crystal  space group  case  theory  result
InLa2Te  Cmcm  -  r²SCAN  ρ_calc 6.38 g/cm3; ΔE vs. competing phases 6 meV/atom; cohesive energy of the solid 4.39 eV/atom; density of states at the Fermi energy 0.62 per eV per atom
Bi2Sc3Te  C2/m  -  r2SCAN+rVV10  ρ_calc 7.17 g/cm3; ΔE vs. competing phases 20 meV/atom; cohesive energy of the solid 4.39 eV/atom; density of states at the Fermi energy 0.39 per eV per atom
GaO4Ta  Cmmm  spin-unpolarized  r²SCAN  ρ_calc 8.01 g/cm3; cohesive energy of the solid 6.35 eV/atom
Ba4Ir2O9  P-3m1  -  r²SCAN  ρ_calc 7.50 g/cm3; ΔE vs. competing phases 25 meV/atom; cohesive energy of the solid 5.27 eV/atom; density of states at the Fermi energy 0.17 per eV per atom
K2Al2Te3S  C2  -  r2SCAN+rVV10  ρ_calc 3.48 g/cm3; ΔE vs. competing phases 58 meV/atom; cohesive energy of the solid 3.52 eV/atom
BaCaO2  Pnma  -  r²SCAN  ρ_calc 4.94 g/cm3; ΔE vs. competing phases 59 meV/atom; cohesive energy of the solid 5.38 eV/atom
MnNi2  Immm  -  r²SCAN  ρ_calc 8.39 g/cm3; ΔE vs. competing phases 106 meV/atom; cohesive energy of the solid 4.29 eV/atom; density of states at the Fermi energy 0.89 per eV per atom
Ge5Te6  R-3m  -  HSEsol  ρ_calc 6.47 g/cm3; ΔE vs. competing phases 27 meV/atom